First-principles data

Q: What does DFT (PBEsol) give for the (010) face of Sc₂Te₃ (Immm, orthorhombic) (8.7 Å slab)?
A: The conduction band minimum below the vacuum level is 4.53 eV.

Task: estimate the DFT (PBEsol) result for a neutral S monovacancy (VS) (site 2 of 3) in a sheet of PtHf₂S₃Se₃ (cell size N_atoms = 27).
Answer: conduction band minimum below the vacuum level 5.39 eV

Task: estimate the HSE06 hybrid DFT result for the (001) face of BiScO₄ (P2/c, monoclinic) (10.6 Å slab).
Answer: conduction band minimum below the vacuum level 5.82 eV

Task: estimate the r²SCAN+D3(BJ) result for the (010) face of NaC (Immm, orthorhombic) (16.2 Å slab).
Answer: conduction band minimum below the vacuum level 2.04 eV

Q: What does HISS+SOC give for a 2D sheet of TlCaI₃ (P2₁/m, monoclinic) (4-layer)?
A: The conduction band minimum below the vacuum level is 2.71 eV.

Q: What does HISS give for the (010) face of monoclinic NbGdO₄ (16.5 Å slab)?
A: The conduction band minimum below the vacuum level is 3.16 eV.

Q: What does r²SCAN+D3(BJ) give for the (110) face of IrFr₃F₆ (Fm3̄m, cubic) (13.6 Å slab) (remark: doubtful: the cells may differ in a second way, such as a distortion that only some of them made, so their differences needn't come from the stated change)?
A: The conduction band minimum below the vacuum level is 1.30 eV.

Task: estimate the r²SCAN+D3(BJ) result for a 2D sheet of Pt₂HfS₆ (R3̄, rhombohedral) (number of layers: 1).
Answer: conduction band minimum below the vacuum level 4.68 eV

Q: What does HISS give for the (100) face of SnMgNa₂Se₄ (I4̄, tetragonal) (13.8 Å slab)?
A: The conduction band minimum below the vacuum level is 3.79 eV.

Q: What does HSE06 hybrid DFT give for the (100) surface of Cd5S3Se2 (Immm) (7.7 Å film) (remark: doubtful: this k-mesh is coarse for a metal)?
A: The conduction band minimum below the vacuum level is 4.60 eV.

Task: estimate the DFT-LDA result for the (010) face of In₃AsS₃ (Cm, monoclinic) (6.1 Å slab).
Answer: conduction band minimum below the vacuum level 4.83 eV

Q: What does r2SCAN meta-GGA give for the (100) face of Ag₂S₃ (Fdd2, orthorhombic) (6.0 Å slab)?
A: The conduction band minimum below the vacuum level is 4.66 eV.

Q: What does MS1 give for the (100) face of VTaO₅ (P4/n, tetragonal) (3.4 Å slab) (remark: doubtful: the cell's symmetry or starting geometry may have kept it from a lower structure)?
A: The conduction band minimum below the vacuum level is 5.94 eV.

Q: What does HSE12 give for the (010) face of ordered Cd₀.₂₅Hg₀.₂₅Zn₀.₅Te (Cm, monoclinic) (11.1 Å slab)?
A: The conduction band minimum below the vacuum level is 3.52 eV.

Task: estimate the r²SCAN+D3(BJ) result for the (001) surface of Sr2Sn (Pnma) (15.0 Å film).
Answer: conduction band minimum below the vacuum level 2.24 eV

Q: What does HSE06 hybrid DFT give for the (100) face of HgCd₂S₂Te (I4̄m2, tetragonal) (6.5 Å slab)?
A: The conduction band minimum below the vacuum level is 4.06 eV.